First-principles data

Y3Pd4 (R-3, no. 148), +4.5% [0001] uniaxial strain by r2SCAN meta-GGA -> lattice constant a 13.01 Å, lattice constant c 5.991 Å, density 7.860 g/cm³, mean distance to the nearest neighbour 2.850 Å, shortest distance from Y to its first shell of neighbours 2.837 Å, longest distance from Y to its first shell of neighbours 3.463 Å